Calculated properties

Compound & Space group & System & Functional & Result \\
\hline
tetragonal ScMn2B2 & I4/mmm & - & r²SCAN & net magnetization 0.0 μB per atom \\
BaMg2Al & Cmcm & - & r²SCAN & formation energy -0.1 eV/atom \\
tetragonal La2Pd4Sn3Ge & P-4m2 & - & r²SCAN & modulus of the germanium nuclear quadrupole coupling e²Qq/h 41.1 MHz; highest NQR transition frequency for Ge 6.85 MHz \\
KNpVCl6 & P-31c & 237Np Mössbauer spectrum & r²SCAN & Np Mössbauer shift δ (w.r.t. NpAl2) 29 mm/s \\
tetragonal CdCr2PaO8 & I-4m2 & - & r2SCAN+U & V/N 13 Å³/atom \\
monoclinic Hg3TeS2 & Cc & - & r2SCAN+rVV10 & elastic shear modulus 12.9 GPa; Young's modulus (Y) 35.9 GPa; lateral contraction ratio ν 0.39; crystal density 7.75 g/cm³; K 53.5 GPa; elastic anisotropy (universal index) 1.5 \\
orthorhombic K2H(BH4) & Imm2 & - & r²SCAN & formation energy -0.4 eV/atom \\
orthorhombic SrPdZn2In & Imm2 & - & r²SCAN & abs. cross section per particle volume (small sphere in water, 400–700 nm) 29 μm²/μm³; abs. cross section per particle volume (small sphere in water, 700–1350 nm) 3.2 μm²/μm³ \\
RbCuMnCl5 & C2/c & - & r2SCAN+U+rVV10 & depth of the other spin channel's band edge below the valence band maximum 0.82 eV; energy of the other spin channel's band edge above the conduction band minimum 3.53 eV \\
HfB & Cmcm & - & r²SCAN & B–B nearest-neighbor distance 1.91 angstrom; first-neighbor distance r(Hf–B) 2.51 angstrom \\
AgNiSnS4 & Imma & - & r²SCAN & electric field gradient (EFG) Vzz at tin nuclei -6.81 ×10²¹ V/m²; EFG asymmetry parameter η at the Sn site 0.16 \\
cubic BaLa3Mn4O12 & Im-3m & - & HSE06 & calculated energy gap for one spin direction 4.53 eV \\
tetragonal Cu4FeSe4 & I-42m & - & r²SCAN & V/N 19 Å³/atom \\
tetragonal ordered Hf0.5Zr0.5Ag & P4mm & - & r²SCAN & elastic shear modulus 52.8 GPa; Young's modulus (Y) 138 GPa; lateral contraction ratio ν 0.31; crystal density 10.3 g/cm³; K 121 GPa; elastic anisotropy (universal index) 1.0 \\
orthorhombic BeThN2 & Cmcm & - & r²SCAN & Th 6d electron count per atom (filled states) 1.6; barycentre of the filled part of the Th 6d band referenced to the valence band edge Ev -3.37 eV; Th 5f electron count per atom (filled states) 0.6; barycentre of the filled part of the Th 5f band referenced to the valence band edge Ev -2.26 eV; N 2p electron count per atom (filled states) 4.0; barycentre of the filled part of the N 2p band referenced to the valence band edge Ev -2.84 eV \\
monoclinic Bi2MoO4(TeO3)2 & C2/c & - & r2SCAN+rVV10 & me*[010] 1.0 m_0; me* at 2° from the ab-plane normal 1.7 m_0; electron effective mass in a direction tilted 2 degrees from the a axis 9.6 m_0 \\
MgRhGe4 & I4/mcm & - & r²SCAN & electric field gradient (EFG) Vzz at magnesium nuclei -1.79 ×10²¹ V/m²; EFG asymmetry parameter η at the Mg site 0.00; modulus of the magnesium nuclear quadrupole coupling e²Qq/h 8.62 MHz; highest NQR transition frequency for Mg 2.58 MHz; electric field gradient (EFG) Vzz at rhodium nuclei -2.02 ×10²¹ V/m²; EFG asymmetry parameter η at the Rh site 0.00 \\
monoclinic Eu5Mn2O12 & C2/m & - & r²SCAN & net magnetization 1.8 μB per atom \\
CaAuInAl & Amm2 & - & r²SCAN & Au 5d electron count per atom (filled states) 9.6; gold 5d band centre (filled states only, Fermi level at zero) -5.41 eV; In 5s electron count per atom (filled states) 1.3; indium 5s band centre (filled states only, Fermi level at zero) -5.74 eV; In 5p electron count per atom (filled states) 2.6; indium 5p band centre (filled states only, Fermi level at zero) -2.78 eV \\
tetragonal Cu2MgO4 & I41/amd & - & r²SCAN & formation energy -1.2 eV/atom \\
Sr2InIO6 & C2/m & - & r2SCAN shifted to the HSE06 gap & long-wavelength refractive index 2.32; high-frequency dielectric constant 5.39; real refractive index (589 nm) 2.53; static electronic birefringence 0.025; birefringence Δn at 589 nm 0.043; direct absorption onset at α = 1 μm⁻¹ 2.75 eV \\
trigonal BaIr2P2 & P3221 & - & r²SCAN & convex hull distance ΔE_hull 25 meV/atom; E_coh per atom 5.60 eV/atom; crystal density 9.90 g/cm³; formation energy E_f calculated with spin–orbit coupling (SOC) -0.964 eV/atom \\
monoclinic ZnMnAl4Se8 & C2 & - & r²SCAN & average partial charge on zinc by Bader partitioning 0.84 e; average partial charge on manganese by Bader partitioning 1.14 e; average partial charge on aluminum by Bader partitioning 2.22 e; average partial charge on selenium by Bader partitioning -1.36 e \\
monoclinic Mo3(PO4)4 & P21/c & - & r2SCAN+U & V/N 13 Å³/atom \\